Crystal, Symmetry, Case, Functional, Remark, Result
AlB2N2P, "I-4m2, no. 119", "(100)-oriented surface, film thickness 7.4 Å", HSE06, -, ionization energy 4.87 eV
YSc4CuS8, "R3m, no. 160", "bromine-for-sulfur substitution (next to 1 Cu and 3 Sc), sublattice concentration 1/16", r2SCAN, -, lattice constant a 7.525 Å; lattice constant c 18.97 Å; mean distance from the doped site to its 4 nearest neighbours 2.859 Å; change in volume per atom 1.403 %
Ir2Co3, I4/mmm, "(110) surface, 3.7 Å film", HSE06, -, calculated band gap 0.00 eV
CaLa2CBi, "P4/mmm, no. 123", -, PET-OMat-S (machine-learned potential), -, shear modulus (Hill average) 36.66 GPa; Young's modulus (Hill average) 89.05 GPa; elastic constant C11 111.5 GPa; elastic constant C12 22.15 GPa; elastic constant C13 25.13 GPa; elastic constant C33 100.4 GPa
TaNb2C3, "P4/nmm, no. 129", "(100)-oriented surface, film thickness 6.3 Å", optB88-vdW, -, calculated band gap 0.00 eV
Al4PAs3, "P3m1, no. 156", "(11-20)-oriented surface, film thickness 7.9 Å", r2SCAN, -, electron affinity 3.72 eV
HfNbWC3, P3m1, "(11-20) surface, 6.3 Å film", PBEsol, -, work function 3.94 eV
Ti8Si, "I4/mmm, no. 139", "(100)-oriented surface, film thickness 17.2 Å", N12, -, calculated band gap 0.00 eV
VW3CN3, "P3m1, no. 156", "(11-20)-oriented surface, film thickness 4.3 Å", PBEsol, -, work function 4.39 eV
PtAg2, "P-3m1, no. 164", "(10-11)-oriented surface, film thickness 4.6 Å", PBEsol, -, density of states within about 0.2 eV of the Fermi level 0.480 states/eV per atom
Ti2Ir2Sn, "P4/mbm, no. 127", "neutral titanium-site vacancy, calculated in a cell of 30 atoms", r2SCAN, -, mean outward shift of the defect site's first shell of neighbours -0.033 Å; largest shift of a host atom 0.091 Å
Mo7RuN8, "P3m1, no. 156", "fluorine-for-nitrogen substitution (site 4 of 4), sublattice concentration 1/16", r²SCAN+D3(BJ)-ATM, -, density of states within about 0.4 eV of the Fermi level 0.387 states/eV per atom
ZrSnTe4, "P2/m, no. 10", "ultrathin sheet, thickness of 2 layers", LDA, -, work function 5.46 eV
PdNiAu6, "I4/mmm, no. 139", -, PBEsol, without LO-TO splitting, highest zone-center phonon frequency 203 cm-1
RuFeRhGa, F-43m, -, SevenNet-0 (machine-learned potential), -, formation energy -0.31 eV/atom
Ti6TaIn5, "Cmmm, no. 65", -, r2SCAN, -, lattice constant a 4.321 Å; lattice constant b 13.17 Å; lattice constant c 7.890 Å
Pd2P, "Fm-3m, no. 225", -, BEEF-vdW, doubtful: it includes the strain energy of another functional's geometry, formation energy -0.34 eV/atom
TiMnCoPt, F-43m, "Hf substituting for Ti, 1 in 8", PBEsol, -, lattice constant a 6.034 Å; mean distance from the doped site to its 8 nearest neighbours 2.667 Å; change in volume per atom 1.226 %
Mg3Cd3La8Ge2, I4/mmm, -, SG4, -, formation energy -0.36 eV/atom
RhPt, P4/nmm, "(101) surface, 10.2 Å film", r²SCAN+SOC, doubtful, density of states within about 0.2 eV of the Fermi level 1.557 states/eV per atom
LaCuO3, "Pbcm, no. 57", "(100)-oriented surface, film thickness 8.0 Å", r2SCAN, -, electron affinity 4.17 eV
YNi2Cu4, I4/mmm, -, PBEsol, without LO-TO splitting, highest zone-center phonon frequency 293 cm-1
Mg2PbMnO6, "R3, no. 146", "tantalum-for-lead substitution, sublattice concentration 1/4", HISS, -, calculated widest gap near the Fermi level 2.342 eV; calculated gap between filled and empty levels 0.000 eV; net spin moment of the cell 13 μB; largest spin moment on one atom 3.135 μB
CaRuPd2Ga4, R-3m, -, LDA, -, density of states within about 0.4 eV of the Fermi level 0.415 states/eV per atom